Simulation summary

When Cs2RuCl6 (Fm-3m) (under uniaxial strain of +0.75% in the [001] direction) is calculated with GGA-PBEsol, the net spin moment is 0.22 μB/atom.
We ran PET-OMat-S (machine-learned potential) on TiNbCo$_4$Al$_2$ (P-4m2) and found that its formation energy per atom is -0.30 eV atom⁻¹.